First-principles data

| formula | case | method | remark | nuclear quadrupole coupling constant C_Q of ¹⁷O [MHz] |
|---|---|---|---|---|
| amorphous InGaZnO4 | O atom (bonded to 2 Ga and 1 Zn; 3.69 Å from the defect) at interstitial H (charge -1; as a hydroxyl; nearest metals Ga at 2.6 Å, Zn at 2.6 Å, Zn at 2.7 Å, In at 3.0 Å and Ga at 3.2 Å) | LAK on r2SCAN geometries | such values missed their lab check; a learned potential made the glass; it may ionize in a larger cell; metals trap two of the electrons, and in HSE06 such forms are almost never as stable as charge +1; includes a lasting rearrangement of the glass | 4.57 |
| non-crystalline In-Ga oxide of metal composition In:Ga = 1:2 | O atom (bonded to 2 In and 1 Ga at 1.81 to 2.20 Å), defect-free, quenched sample 1 | HSE06 on r2SCAN geometries | such values missed their lab check; a learned potential made the glass | 6.73 |